First-principles data

We ran r²SCAN on r²SCAN+rVV10 geometries on a surface As atom (bonded to 2 Ga and In, and to O of the adsorbate; 0.5 Å below the adsorbate-free surface's top heavy atom) beside reacted H2O2 (split into OH (on As) and OH (on Ga)) on clean In$_{0.5}$Ga$_{0.5}$As(110) slab (surface coverage 0.69 nm⁻²) (remark: the alloy is an ordered stand-in; other products may be lower) and found that its atoms-in-molecules (AIM) charge on As in the ground state is 0.12 e and its Bader charge of As with the core hole (hole charge included) is 0.05 e.
When an As atom (bonded to 3 H, and to Hf of the surface) of intact adsorbed AsH3 on bare monoclinic-phase HfO$_{2}$ ($\bar{1}$11) substrate (surface coverage 0.76 nm⁻²) is calculated with r²SCAN on r²SCAN+rVV10 geometries, the atoms-in-molecules (AIM) charge on As in the ground state is 0.70 e, the Bader charge of As with the core hole (hole charge included) is 0.55 e and the ΔN$_{Bader}$ of the adsorbate (core-hole state minus ground state, overestimates charge transfer) is 0.17.
When a surface As atom (bonded to 2 Ga, and to O of the adsorbate; 1.3 Å above the adsorbate-free surface's top heavy atom) beside intact adsorbed O3 on clean GaAs(110) slab (surface coverage 0.74 nm⁻²) is calculated with r²SCAN on r²SCAN+rVV10 geometries (remark: at best metastable, as a reacted form is lower; a bond of the surface opens), the atoms-in-molecules (AIM) charge on As in the ground state is 0.16 e and the Bader charge of As with the core hole (hole charge included) is 0.11 e.